DFT results

## ordered Mg$_{0.5}$Cd$_{0.5}$Te (Pmc2$_1$)
HSE06 hybrid DFT results
formation energy: -0.81 eV atom⁻¹

## Pt$_4$ZnGe$_2$ (P4/mmm)
vdW-DF3-opt2 results
remark: doubtful: it includes the strain energy of another functional's geometry
formation energy: -0.30 eV atom⁻¹

## SnZrSi$_2$O$_7$ (C2)
MS-PBEl results
formation energy: -2.59 eV atom⁻¹

## Y3ScP4 (Pm-3m)
PET-OMAD-S (machine-learned potential) results
formation energy: -1.62 eV atom⁻¹

## Mg4GeS2O3 (Cm)
DFT (PBEsol) results
formation energy: -1.73 eV atom⁻¹

## Au4Zn3 (I4/mmm)
PET-OMat-S (machine-learned potential) results
formation energy: -0.17 eV atom⁻¹

## Ga2Al5As4Sb3 (R3m)
r2SCAN+D4 results
remark: doubtful: it includes the strain energy of another functional's geometry
formation energy: -0.38 eV atom⁻¹

## Mn3FeB4 (Pm)
AM05 results
remark: doubtful: it includes the strain energy of another functional's geometry
formation energy: -0.54 eV atom⁻¹

## In$_5$GaP$_4$Sb$_2$ (C222)
WC results
remark: doubtful: it includes the strain energy of another functional's geometry
formation energy: -0.13 eV atom⁻¹

## Tl$_2$HSBr (P4mm)
DFT-LDA results
formation energy: -0.53 eV atom⁻¹

## TaNb$_2$IrNi$_2$ (I4/mmm)
DFT (PBEsol) results
formation energy: -0.28 eV atom⁻¹

## TiPt$_8$ (I4/mmm)
DFT (PBEsol) results
formation energy: -0.47 eV atom⁻¹

## Ta$_2$W$_3$Ru$_2$ (R$\bar{3}$m)
BEEF-vdW results
formation energy: -0.03 eV atom⁻¹

## AcLaTl$_2$Se$_3$S (Pm)
SG4 results
formation energy: -1.37 eV atom⁻¹

## EuSrSb$_2$As$_2$ (Pm)
DFT (PBEsol) results
formation energy: -0.82 eV atom⁻¹

## Ga$_5$PAs$_2$Sb$_2$ (Imm2)
DFT (PBEsol) results
formation energy: -0.22 eV atom⁻¹

## HfRuNiSi$_2$ (I$\bar{4}$m2)
DFT (PBEsol) results
formation energy: -0.77 eV atom⁻¹

## TaCuSi$_2$ (P4/nmm)
DFT-LDA results
remark: doubtful: it includes the strain energy of another functional's geometry
formation energy: -0.42 eV atom⁻¹

## ScInZr$_2$O$_4$ (Cmmm)
DFT (PBEsol) results
formation energy: -2.31 eV atom⁻¹

## Ag$_2$HgSnSe$_2$S$_2$ (C2)
r2SCAN+D3(BJ) results
formation energy: -0.31 eV atom⁻¹

## calcite-type sodium nitrate
MACE-MPA-0 (machine-learned potential) results
formation energy: -1.12 eV atom⁻¹
experiment: formation enthalpy -467.9 kJ/mol (298 K)

## distrontium germanide (Sr$_2$Ge) (Fm$\bar{3}$m)
WC results
formation energy: -0.53 eV atom⁻¹

## Al$_5$N$_2$As$_3$ (Cm)
PET-OMAD-S (machine-learned potential) results
formation energy: -0.62 eV atom⁻¹

## Ag2GeS2Te (Imm2)
HSE06 hybrid DFT results
remark: doubtful: it includes the strain energy of another functional's geometry
formation energy: -0.26 eV atom⁻¹